First-principles data

Compound	Space group	Case	Method	Remark	Result
Pb2Cd2S3Se	R-3m	+3.6% shear strain between [1-100] and [0001]	hybrid DFT (HSE06)	-	calculated smallest direct gap 1.409 eV; energy relative to the unstrained cell 3.148 meV/atom; shear stress 1.169 GPa
tetragonal Y$_2$AsBi	P4/nmm	-	rMS-RPBEl	-	formation energy -0.86 eV per atom
AgLi2LaP2	P-3m1	-3% uniaxial strain along [0001]	GW (G0W0@r2SCAN)	-	calculated smallest direct gap 0.710 eV
tetragonal silicon disulfide	-	uniaxial strain ∥ [001]: -3%	PET-MAD-S 1.6 (machine-learned potential)	-	energy relative to the unstrained cell 1.617 meV/atom; uniaxial stress, positive in tension -0.747 GPa
tetragonal CaRuNiSi$_2$	I-4m2	-	MACE-MPA-0 (machine-learned potential)	-	elastic constant C44 60.96 GPa; Poisson's ratio (Hill average) 0.278; longitudinal speed of sound in a polycrystal 5.929 km/s; transverse speed of sound in a polycrystal 3.288 km/s; elastic Debye temperature 430.1 K
trigonal Tl$_2$Ga$_2$S$_3$Te	P3m1	-	DFT-LDA	-	elastic constant C44 8.96 GPa; Poisson's ratio (Hill average) 0.284
orthorhombic TaNb$_2$Co$_6$Ga$_3$	Immm	-	PBEsol+DMFT	-	calculated band gap 0.00 eV
orthorhombic Ta$_3$As$_5$	Cmcm	-	DFT (r2SCAN)	doubtful: this method may have relaxed the cell to another structure than the given one	volume 21.5 Å³ per atom